Calculations on In(NO2)Cl2 (space group C2/c) with rev-vdW-DF2 yield a theoretical E_gap of 2.93 eV.

Calculations on Lu2O2Te (space group I4/mmm) (temperature: 300) with Boltzmann equation in PET-MAD, on a structure that the potential relaxed and DFT didn't yield a relative weight of the Wigner coherence term in κ_lat at room temperature (BTE with an ML interatomic potential) of 1 %, a relative weight of the four-phonon channel in the scattering of phonons that carry heat, from MLIP-based Boltzmann transport at room temperature of 8 % and a κ-weighted median phonon MFP (MLIP, BTE, 300 K) of 17.7 nm.